Computed values

Formula  Space group  System  Functional  Remark  Result
Ni(111) (clean surface)  -  ordered monolayer of the carboxylic acid C9H18O2 (R-COOH → RCOO* + ½ H2, R = octyl), 3.85 molecules per nm², 1 per cell  r²SCAN+rVV10 on rev-vdW-DF2 geometries  this kind of calculation missed its lab check; such changes were mostly too negative  change in work function on coating -1.31 eV
amorphous In-Ga-O with In:Ga = 1:5  -  In atom (bonded to 6 O; 2.84 Å from the defect) at interstitial H (charge +1; as a hydroxyl; nearest metals Ga at 2.3 Å, Ga at 2.5 Å, In at 2.8 Å, Ga at 2.8 Å and In at 3.3 Å)  r2SCAN  such values missed their lab check, which had only other elements; a learned potential made the glass; includes a lasting rearrangement of the glass  quadrupole coupling C_Q of ¹¹⁵In 228 MHz; field-gradient asymmetry η 0.26
aqueous cleavage of the Si-O bond of the silicon oxynitride cluster model Si(NH₂)(OH)₂-OSiH₃ by OH⁻ with N(CH₃)₄⁺  -  3 further explicit waters, etchant at 1 mol/L, its parts already together, associative path  PBE0-D3(BJ)/SMD//B3LYP-D4  this method missed its lab check  Gibbs energy of the fourth transition state relative to the separated reactants (Si-O breaks, 25 °C) 29.9 kJ/mol; Gibbs energy of the product complex relative to the separated reactants (25 °C) -21.4 kJ/mol
silanol-bearing (4.9 single SiOH per nm²) α-cristobalite SiO₂(101) given 4.9 HCl per nm²  -  one impact of a neutral 50 eV Ar atom, incident along the normal, aimed at a point 0.1 Å from the highest Si atom, on a line that passes 1.42 Å from Cl 2.3 Å above the top and 0.07 Å from H 0.8 Å above the top, slab at 0 K  PBEsol on r²SCAN geometries  not checked against measurements; a longer run might end differently; one trajectory, not a mean  lasting energy change (of the relaxed slab holding the Ar and whatever left it, at rest, over the untouched slab and the free projectile) 4.91 eV
amorphous In-Zn-O with In:Zn = 1:1  -  In atom (bonded to 5 O; 3.76 Å from the defect) at an O vacancy (charge 0; the missing O was bonded to 1 In and 3 Zn; nearest metals In at 1.5 Å, Zn at 1.9 Å, Zn at 2.2 Å, Zn at 2.9 Å and Zn at 3.3 Å)  HSE06 on r²SCAN geometries  such values missed their lab check, which had only other elements; a learned potential made the glass  quadrupole coupling C_Q of ¹¹⁵In 179 MHz
Si(100)(2×1) with 0.5 ML NH₂ and 0.5 ML H paired on each dimer, with NH₂ confined to one side of the row  -  F atom (bonded to Si; 0.1 Å above the adsorbate-free surface's top heavy atom; one of 3 alike) of intact adsorbed SiF4, coverage 0.85 per nm²  PBEsol ΔSCF on r²SCAN+rVV10 geometries  its lab check passed, but had no case like this  core-level F 1s binding energy (from the vacuum level of the adsorbate-free surface, calibrated to one measured line) 690.63 eV
hafnon (HfSiO₄)  -  Mn dopant on a Hf site (Mn_{Hf}), charge -1, spin 2, about C2v symmetry, nucleus: O with 1 Si at 1.60 Å and 1 Hf at 2.01 Å, 2.58 Å from the atom with the most spin, mean of 2 alike  DD-PBE0 on HSE06 geometries  -  isotropic ¹⁷O hyperfine coupling a -3.40 MHz; axial ¹⁷O hyperfine coupling b (A∥ = a + 2b) -1.35 MHz; quadrupole coupling eQVzz/h of ¹⁷O -3.42 MHz; net spin on the atom (in its Voronoi cell) 0.021 electrons
the gas-phase ion-pair formation e⁻ + Mg(NHMe)(NEtMe) → Mg(NHMe)⁻ + NEtMe⁺ (rearranged) + e⁻  -  -  B2GP-PLYP-D3(BJ)//ωB97X-D3(BJ)  not checked against measurements  thermochemical threshold energy at 0 K 7.13 eV
GeSe glass  -  reaction Ge-Ge + H2O → Ge-OH + H-Ge of one molecule with one Ge-Ge bond, at one 2.59 Å bond picked for a low transition state and for a low product, with the attacked Ge bonded to 2 Se and 1 Ge, and the leaving Ge to 3 Se and 1 Ge at angles of 107°, 116° and 122° to the bond  r²SCAN+rVV10  a learned potential made the glass  zero-point correction to the energy of the molecule beside the bond before it reacts (relative to the free gas and the empty glass) 0.06 eV; zero-point correction to the reaction energy (from the free gas and the empty glass) -0.02 eV
thermal ALD Mo₂N from MoCl₅ + N₂H₄ (in that order) on Mo/N-terminated β-Mo₂N(001)  -  doses: 10 Pa for 2 s then 100 Pa for 10 s, with 5 s purges  a mean-field microkinetic model on rev-vdW-DF2 (worse than guessing on published processes)  this model missed its lab check; the model lacks some of a nitride's states, so a lack of growth may be false; saturation is unsure, as dense layers rebuild the surface; no growth of Mo2N; that may be false, as this functional puts deposition too far uphill  net Mo growth per cycle (200 °C) 0.00 atoms/nm²; net N growth per cycle (200 °C) 0.00 atoms/nm²; net Mo growth per cycle (300 °C) 0.00 atoms/nm²; net N growth per cycle (300 °C) 0.00 atoms/nm²; net Mo growth per cycle (400 °C) 0.00 atoms/nm²; net N growth per cycle (400 °C) 0.00 atoms/nm²
conversion of adsorbed Cu(acac)2 into adsorbed Cu(acac) plus adsorbed acac on Al-terminated θ-CuAl₂(001) covered beforehand with 5.5 C₂H₅ per nm²  -  1.83 nm² cell, acac: acetylacetonate  r²SCAN+rVV10//rev-vdW-DF2  the same calculation in rev-vdW-DF2 missed its lab check on clean surfaces' barriers; the surface itself rearranges; the layer rearranges into a higher form than its reference, and a lower one may exist; an adsorbed state may be short-lived; it may split as it lands  activation barrier from the adsorbed reactant 0.51 eV
trigonal Si₃N₄  #159  α-Si3N4-type structure, in shear on (0001) along [-12-10], other stresses relaxed  r2SCAN  the indices depend on the axes' setting, which may be turned 180° about c from the usual one  stiffness of the softest long-wavelength acoustic wave (at 29.8% shear strain) 3.0 GPa